Calculated properties

Ta at the Σ19 (331) symmetric tilt boundary about the [1-10] axis in fcc Cu, area per solute atom of 1.11 nm²
functional: RPBE
remark: the same calculation in r2SCAN missed its lab check
min E_seg vs. substitutional solute in bulk Cu (E_seg < 0: segregation favored): -0.41 eV

Co at the Cu/α-Al2O3 coincidence phase boundary, (111) plane of Cu against the O-terminated (0001) plane of α-Al2O3, 1 solute per 0.72 nm², 13:4 surface unit cell match, twist angle 13.9°, Al2O3 strain -4.2% and -4.2%
functional: DFT (PBEsol)
remark: not checked against measurements; an idealized interface, with no sites tried inside the Al2O3
min E_seg vs. substitutional solute in bulk Cu (E_seg < 0: segregation favored): -1.06 eV